Task: estimate the r²SCAN+DMFT at 600 K with no U on the anions and a fixed double counting, paramagnetic, from the conductivity under 0.5 eV result for ordered Cs0.5Na0.5Fe2As2 in No. 123 (double counting: fixed, kelvin: 600, wavelength: 633).
Answer: effective plasma frequency ω_p from the DMFT optical spectral weight below 0.5 eV 2.43 eV

Q: What does r²SCAN give for the (210) face of lithium iron silicide LiFeSi2 in No. 225 (spin-restricted)?
A: The work function φ is 2.9 eV.